{"compound": "SiH3(NMe2) adsorbed on bare bixbyite Y2O3(111)", "system": "molecular adsorption, coverage 0.52 nm⁻²", "method": "rev-vdW-DF2//r2SCAN+rVV10", "remark": "not checked against measurements", "adsorption energy, negative when adsorption is favourable [eV]": -1.46}
{"compound": "SiBr* dissociation to Br* + Si* over Si-terminated TaSi2(10-12)", "method": "harmonic transition-state theory on optB88-vdW//rev-vdW-DF2", "remark": "the same calculation in rev-vdW-DF2 missed its lab check on barriers; the saddle has no imaginary mode on a rigid slab; an earlier saddle may be higher", "log10 of the rate constant of the forward reaction in s⁻¹ at 200 °C": 6.9, "log10 of the rate constant of the forward reaction in s⁻¹ at 300 °C": 7.8, "log10 of the rate constant of the forward reaction in s⁻¹ at 400 °C": 8.5, "log10 of the reverse rate constant in s⁻¹ at 300 °C, per site at unit coverages": 6.2}
{"compound": "gas-phase silylation Rh(EtCp)(CO)2 + SiH4 → Rh(SiH3)(CO)2 + EtCpH", "system": "EtCpH: 1-ethylcyclopentadiene", "method": "r2SCAN-D4//ωB97X-D3(BJ)", "remark": "not checked against measurements; the saddle lies below the separated products; part of the path wasn't followed, so the barrier may be higher", "enthalpy of the singlet transition state relative to the separated reactants at 298 K [kJ mol⁻¹]": 118.7}
{"compound": "4H-carborundum", "system": "(O_i + N_i) complex, 4H polytype, charge +2, spin 1/2, about Cs symmetry, nucleus: O with 1 C at 1.43 Å and 2 Si at 1.71 to 1.74 Å, part of the defect, 2.11 Å from the atom with the most spin", "method": "HSE", "isotropic hyperfine parameter a for ¹⁷O [MHz]": -0.59, "¹⁷O axial hyperfine parameter b with A∥ = a + 2b [MHz]": -2.11, "e²qQ/h for ¹⁷O [MHz]": 8.88, "η_Q": 0.74, "integrated spin magnetization in the atom's Voronoi volume [electrons]": 0.013, "p contribution to the site's PAW-sphere spin magnetisation [electrons]": 0.009}